First-principles data

With DFT-LDA, we obtain for Sc6BiSbPS3 in C2 an electronic density of states near the Fermi level (within about 0.4 eV) of 0.415 states/eV per atom.

With r²SCAN, we obtain for ordered Sn0.5Ge0.5 in #53 an electronic density of states near the Fermi level (within about 0.4 eV) of 0.092 states/eV per atom.

With HSE, we obtain for YRuGeSi2 in Fmm2 an electronic density of states near the Fermi level (within about 0.4 eV) of 0.295 states/eV per atom and an ω_max(Γ) of the simulation cell of 469.6 cm⁻¹.

With HSE, we obtain for GaAl6N3As4 in #160 (lattice fixed to that of GaAl6N3P4) an electronic density of states near the Fermi level (within about 0.4 eV) of 0.048 states/eV per atom.

Calculations on Hf3InN4 in Pm-3m with GGA-PBEsol yield an electronic density of states near the Fermi level (within about 0.4 eV) of 0.273 states/eV per atom, a shear modulus (VRH average) of 117.3 GPa, a VRH Young's modulus of 302.2 GPa, an ω_max(Γ) of the simulation cell of 466.3 cm⁻¹, a mixing energy relative to HfN and InN in the Fm-3m structure of 138.4 meV/atom and a ν_H of 0.288.

With rev-vdW-DF2, we obtain for Ba5Ga in P4/mmm an electronic density of states near the Fermi level (within about 0.4 eV) of 1.289 states/eV per atom.

With DFT-LDA, we obtain for Nb4ZrS9Te in #156 an electronic density of states near the Fermi level (within about 0.4 eV) of 0.516 states/eV per atom.

Calculations on BaSrGa2Al2 in #99 with r²SCAN+D3(BJ)+SOC yield an electronic density of states near the Fermi level (within about 0.4 eV) of 0.285 states/eV per atom.